DFT results

At the r2SCAN level, orthorhombic PdRuW [Cmcm, No. 63] shows a minimum tungsten–ruthenium bond distance d$_{min}$ of 2.68 Å and a Pd–Pd nearest-neighbor distance of 2.69 Å.
At the r2SCAN level, orthorhombic RhNiFe$_{2}$ [Pmmm, No. 47] shows a net magnetic moment μ of 2.00 μB/atom.
According to r2SCAN shifted to the HSE06 gap + SOC, orthorhombic MgPbF$_{4}$ [Cmc2$_{1}$, No. 36] has a long-wavelength refractive index of 1.68, an ε$_{inf}$ of 2.81, an optical constant n at 589 nm of 1.70, a zero-frequency electronic birefringence Δn(0) of 0.032, a refractive-index anisotropy at 589 nm of 0.034 and a V-number of 40.
At the r2SCAN level, tetragonal Al$_{8}$Cr$_{4}$Dy [I4/mmm, No. 139] shows a M$_{tot}$ (excl. 4f) of 0.00 μB per formula unit.
At the r2SCAN level, orthorhombic Li$_{2}$CrO$_{4}$·2H$_{2}$O [P2$_{1}$2$_{1}$2$_{1}$, No. 19] shows an E_above_hull of 2 meV per atom, a cohesive energy E$_{c}$ of 4.18 eV per atom and a crystallographic density D$_{x}$ of 2.20 g/cm³. Experiment gives it a density of 2.15 g/cm³ (298 K).
According to r2SCAN, monoclinic AlRhLa$_{3}$ [C2/m, No. 12] has a mean Bader effective charge Q$_{B}$ of La of 0.98 e, a mean Bader effective charge Q$_{B}$ of Rh of -1.61 e and a mean Bader effective charge Q$_{B}$ of Al of -1.34 e.
At the r2SCAN level, orthorhombic Li$_{2}$SH$_{2}$Se [Pmc2$_{1}$, No. 26] shows an energy separation between the two highest valence bands of 0.16 eV.
According to r2SCAN, orthorhombic ZnCd$_{2}$S$_{3}$ [Imm2, No. 44] has a G of 21.7 GPa, a Young's modulus of 58.6 GPa, a Poisson ratio of 0.35, a crystallographic density D$_{x}$ of 4.59 g/cm³, a bulk modulus −V(∂P/∂V) of 65.5 GPa and a universal elastic anisotropy (A$_{U}$) of 1.2.